TiAl₃ (space group I4/mmm), vacancy-mediated Au diffusion, on Al's site, paired with a vacancy of Al by PBEsol on r2SCAN geometries (remark: not checked against measurements; the host rearranges differently round the pair and the lone vacancy) -> solute–vacancy binding energy (positive = attractive) 0.40 eV
amorphous InGaZnO4 (cooled at 3 K/ps), In atom (neighbours O at 2.05, 2.09, 2.12, 2.21, 2.40 and 2.42 Å; nearest metal Zn at 3.12 Å; 3.22 Å from the defect) at interstitial H (charge 0; as H on metal; nearest metals Zn at 1.8 Å, Ga at 2.2 Å, Zn at 2.4 Å, Zn at 2.6 Å and Ga at 2.7 Å) by LAK on r2SCAN geometries (remark: a learned potential made the glass; this form is never the stable one in HSE06) -> l = 0 component of the spin population in the atom's PAW augmentation sphere -0.002 electrons, α minus β p-electron population in the atom's PAW sphere -0.002 electrons, d-orbital spin population in the atom's PAW sphere 0.000 electrons
non-crystalline Al₂O₃ with 7.2 surface OH groups per square nanometer, reaction O-[C4H11Si]* + MoCl5 → O-MoCl4* + [C4H11Si]Cl at a full inhibitor layer of butylsilane (bound by SiH3(nBu) + H* → SiC4H11* + H2; 2.7 per nm²), 1.11 nm² cell by r2SCAN+rVV10 (remark: not checked against measurements; one patch of a glass that a learned potential made; the slab has a lower form) -> reaction energy with the products still adsorbed, referenced to the separated reactants -0.94 eV
gas-phase reaction InCl3(NCMe) → InCl3 + MeCN, NCMe: acetonitrile by a collision-limit estimate on PBE0-D3(BJ) (remark: not checked against measurements) -> upper-limit estimate of log10(k∞ / s⁻¹) at T = 200 °C 7.4, upper-limit estimate of log10(k∞ / s⁻¹) at T = 300 °C 9.0, upper-limit estimate of log10(k∞ / s⁻¹) at T = 400 °C 10.2
Ir (space group Fm3̄m), Al solute–vacancy exchange jump into a neighboring Ir site, 2.72 Å jump with fractional vector 0, 0.5, 0.5 by LAK + a wind-force scattering model (remark: the same calculation in r2SCAN missed its lab check; its sign is often wrong in transition metals) -> K (= Z*w·ρ, j ∥ jump direction, negative along the electron flow) 47 micro-ohm cm
gaseous GaEt3 by PBE0-D3(BJ) -> molecular dipole moment 0.02 D, HOMO eigenvalue -6.82 eV, calculated HOMO-LUMO energy gap 6.27 eV, zero-point vibrational energy 507.6 kJ mol⁻¹, entropy at 298 K and standard pressure 442 J/(mol K), strongest infrared absorption peak, harmonic wavenumber 3028 cm^-1
H interstitial in amorphous Ga-Zn-O (Ga:Zn = 5:1), 174-atom sample no. 2, Fermi level at the conduction band minimum, against ½H2 by r²SCAN (remark: a learned potential made the glass; not checked against measurements; includes a lasting rearrangement of the glass) -> minimum formation energy across sites in the -1 charge state (O–H configuration with two electrons trapped nearby) 0.13 eV
gas-phase dissociative electron attachment e⁻ + GaEtCl2 → GaCl2 + C2H5⁻ by r2SCAN-D4//ωB97X-D3(BJ) (remark: not checked against measurements) -> reaction threshold energy from thermochemistry at 0 K 3.21 eV
bare Mo(110), reaction C5HF6O2* + H2 → Hhfac + H* at a full inhibitor layer of hexafluoroacetylacetone (enol) (bound by Hhfac → C5HO2F6* + ½ H2; 2.6 per nm²), 1.54 nm² cell, gas at 10 Pa by transition-state theory on rev-vdW-DF2//r2SCAN+rVV10 (remark: r2SCAN+rVV10 missed its lab check on layers' densities and losses) -> Arrhenius activation energy of the surface reaction starting from the adsorbed state at 250 °C 1.24 eV, log k (base 10, k in s⁻¹) for the surface reaction from the adsorbed state at 250 °C 0.4, log10 of the rate constant of the reverse reaction in s⁻¹ at 250 °C 5.1, kB T² d ln k_des/dT for the gaseous product at 250 °C 2.54 eV, log10 of the first-order rate constant for desorption of the gaseous product in s⁻¹ at 250 °C -3.5, log10 of the reaction probability per impingement at T = 250 °C -20.7
orthorhombic (Pca2_1) HfO₂(111) ferroelectric capacitor with N-terminated WN(0001) electrodes at zero bias, 6 cation planes thick, NiAs-type WN strained to fit the film, abrupt single-domain model, polarization counted from cubic fluorite by r2SCAN+rVV10 (remark: not checked against measurements) -> lowest eigenvalue of the in-plane strain tensor of the electrode matched to the film (tension positive) -5.0 %, first principal strain ε1 of the electrode lattice-matched to the film (tension positive) -2.5 %
Ti₂CN (space group I4₁/amd), hydrogen trapped by the titanium vacancy by RPBE on rescaled r2SCAN geometries (remark: not checked against measurements) -> log10 of the vacancy concentration per host atom required to trap 50% of the H at 100 °C -25.1, log10 of the vacancy concentration per host atom required to trap 50% of the H at 400 °C -14.0, log10 of the vacancy concentration per host atom required to trap 50% of the H at 800 °C -8.9
gas-phase reaction ZrCp2Me2 + NH3 → ZrCp2Me(NH2) + CH4 by ωB97M-V//PBE0-D3(BJ) (remark: not checked against measurements) -> ΔH(298 K) of reaction -105.5 kJ mol⁻¹, ΔGr at 298 K and 1 bar -100 kJ mol⁻¹, ΔGr at 500 K and 1 bar -96 kJ mol⁻¹, ΔGr at 700 K and 1 bar -92 kJ mol⁻¹
α-PbO2-type TiO2 with 2 Ga for Ti and 2 Sb for Ti in 8 formula units, lowest arrangement found, stress-free, space group C2/c by r2SCAN+rVV10 (remark: not checked against measurements; the α-PbO2-type cell's phonons weren't tested) -> lattice constant along the shortest axis 4.531 angstrom, second-longest unit-cell edge 4.961 angstrom, longest unit-cell edge 5.532 angstrom, volume per f.u. 31.08 Å^3, largest deviation of an atom from its ideal position 0.10 angstrom
the Cu vacancy on fcc Cu(111), ideal cut by RPBE (remark: not checked against measurements) -> formation energy E_f, bulk reference 0.72 eV
YAG (Y3Al5O12) (space group Ia-3d), B on O's site by DD-RSH-CAM (remark: the carriers may be the host's own; a charge may not be stable; the host's gap may be too wide) -> triple acceptor level (-2/-3) above Ev 7.55 eV, triple acceptor level (-2/-3) below Ec 0.53 eV
C-type Sc₂O₃, point defect Pᵢ by r2SCAN with HSE06 band edges (remark: a lower state may be missing) -> maximum stable charge state, q_max 5 e